DFT results

PET-OMat-S (machine-learned potential) gives AgRuTi4 [P4/mmm, No. 123] a bulk modulus B_0 of 126 GPa. GGA-PBEsol gives Hf3Te2 [I4/mmm, No. 139] (+4.5% uniaxial strain parallel to [100]) a density of states within about 0.2 eV of the Fermi energy of 0.495 states/eV per atom.